Computed values

InGaZnO4 (R3m) with W on 4% of the Zn sites (4.9×10²⁰ cm⁻³), crystal with Ga and Zn in separate layers, periodic array of neutral dopants, at the undoped r2SCAN lattice, site symmetry 3m, no spin-orbit coupling by r²SCAN (remark: not checked against measurements) -> centre energy of the second-lowest minority-spin W d band in the conduction band relative to Ev 4.88 eV, E_bottom of the second-lowest minority-spin W d level in the CB measured from the VBM 4.82 eV, E_max of the second-lowest minority-spin W d level in the CB, referenced to the valence band maximum 4.98 eV, occupation of the second-lowest minority-spin W d level in the CB 0.0 %, W character of the second-lowest minority-spin W-d level in the CB 47 %
the reaction Hf(CH3O)(MeCp)2(CH3)* → Hf(MeCp)2(CH3)* + CH3O* on Hf/N-terminated HfN(100) by rev-vdW-DF2 -> breaking Hf-O bond distance at the TS 3.51 Å, magnitude of the imaginary vibrational wavenumber at the saddle point, slab kept rigid 97 cm^-1, Bader charge on the adsorbate in the transition state (net) -0.81 e, ΔZPE‡ (forward) 0.04 eV
Th diffusion along the Σ9 (114)[1-10] symmetric tilt grain boundary in fcc Ir by RPBE (remark: the same calculation in r2SCAN missed its lab check) -> energy of substitutional Th relative to the lowest-energy Th configuration there 0.00 eV, relative stability of the Th_Ir–V_Ir pair (energy above the most stable Th state there) 0.09 eV
amorphous multicomponent oxide with In, Ga and Zn cations in a mole ratio of 5:1:6, O atom (bonded to 3 In and 1 Zn; 2.63 Å from the defect) at an O vacancy holding two H (charge +2; as one H on metal and a hydroxyl; the missing O was bonded to 4 Zn; nearest metals Zn at 1.9 Å, Zn at 1.9 Å, Zn at 2.0 Å, Zn at 2.0 Å and Ga at 3.6 Å) by r²SCAN (remark: such values missed their lab check; a learned potential made the glass) -> ¹⁷O NMR quadrupolar coupling parameter C_Q 4.08 MHz, electric field gradient asymmetry parameter 0.50